DFT results

1. In-Ga-O in the amorphous phase (In:Ga at. ratio 1:2), H atom (of a hydroxyl; nearest O at 0.976 and 2.05 Å; its O has In at 2.11 Å (which has 6 O), In at 2.24 Å (5 O)) at interstitial H (charge -1; as a hydroxyl; nearest metals In at 2.6 Å, In at 2.7 Å, Ga at 2.9 Å, Ga at 3.0 Å and Ga at 3.2 Å): HSE06 on r2SCAN geometries (remark: such values missed their lab check, which had only other elements; a learned potential made the glass; metals trap two of the electrons, and in HSE06 such forms are almost never as stable as charge +1; includes a lasting rearrangement of the glass) quadrupole coupling C_Q of ²H 0.262 MHz, field-gradient asymmetry η 0.07
2. bare W(110) surface, F atom (bonded to 3 W of the surface; one of 2 alike) of reacted ClF3 (split into Cl (on W) and 3 × F (on W)), coverage 0.88 per nm²: r2SCAN+rVV10 (remark: other products may be lower) shortest bond length F-W (to the surface) 2.10 Å, longest bond length F-W (to the surface) 2.56 Å, height above the adsorbate-free surface's top heavy atom 1.5 Å
3. amorphous Si3N4 with 4.3 NH2 and 4.3 NH per nm², C atom (bonded to 2 H and 2 C; one of 2 alike) of intact adsorbed BuNH2, coverage 0.86 per nm²: r2SCAN on r2SCAN+rVV10 geometries (remark: one small patch, and a learned potential made the glass; the surface is metastable, as it has a lower form; a bond of the surface opens) Bader charge of C (ground state) 0.03 e, Bader charge of C (with the core hole, counting its charge) -1.07 e, adsorbate's gain of Bader electrons with the core hole (which overstates the charge transfer) 0.09, range of the initial-state C 1s shifts over the like atoms (highest less lowest) 0.11 eV
4. hydrogen-passivated Si0.5Ge0.5(100)-2×1 surface (one H on each dimer atom), O atom (in C3H7O; bonded to C, and to Si of the surface) of reacted acetone (turned into C3H7O (with H from the slab, on Si)), coverage 0.82 per nm²: PBEsol ΔSCF on r2SCAN+rVV10 geometries (remark: one random arrangement of the alloy; other products may be lower) core-level O 1s binding energy (from the vacuum level of the adsorbate-free surface, calibrated to one measured line) 536.17 eV
5. gas-phase ion-pair formation e⁻ + ZnMe(OSiH3) → Zn(OSiH3)⁻ + CH3⁺ + e⁻: PBE0-D3(BJ)//ωB97X-D3(BJ) (remark: not checked against measurements) thermochemical threshold energy at 0 K 11.14 eV
6. aqueous reaction of water with the Sc2O3 model cluster ScF2(H2O)-OSc(OH)2(H2O) that breaks the Sc–O bond, 3 further explicit waters, in pure water, hydrolysis: B3LYP-D4/C-PCM (remark: this method missed its lab check; the metal has fewer neighbors than in many solids, so may react far more easily than its film; the metal may hold too few waters; ωB97M-V's barriers on metals are below measured ones; forms with a further bridge, which can be much lower, were left out) Gibbs energy rise at 25 °C (between the two points that set ωB97M-V's barrier) 43.1 kJ/mol
7. rutile MgF2 in P42/mnm, No. 136, sulfur atom occupying a fluorine lattice site (S_F): r²SCAN distance from the S atom to its nearest neighbour, F (charge +4) 1.61 Å, displacement of the S atom from the lattice site (charge +4) 1.62 Å, distance from the S atom to its nearest neighbour, F (charge +3) 1.63 Å, displacement of the S atom from the lattice site (charge +3) 1.61 Å, distance from the S atom to its nearest neighbour, F (charge +2) 1.66 Å, displacement of the S atom from the lattice site (charge +2) 1.22 Å
8. atomic H adsorbed on Ru(0001) precovered with 5.9 NH per nm², 1.02 nm² cell: rev-vdW-DF2 shortest bond from adsorbate H to surface Ru 1.85 Å